Calculated properties

compound; space group; system; functional; calculated least direct gap [eV]; measured
Cu3N; Pm-3m; -; r²SCANh; 1.44; Cu3N (Pm-3m): smallest direct gap = 1.9 eV (direct Tauc gap, N-rich film sputtered in N2+Ar at 5.0 Pa, surface oxidised, transmission)
monoclinic CaAlSiN3; Cc; -; r²SCANh; 4.62; CaAlSiN3 (orthorhombic, Cmc21): band gap = 4.91 eV
monoclinic NaH3Se2O6; P2_1/c; r2SCAN-optimized structure; evGW0; 7.85; optical gap = 4.95 eV (α, single crystal, 293 K, optical absorption edge)
K3Nb2AsSe11; Cc; on the r2SCAN+rVV10 structure; HISS; 2.30; -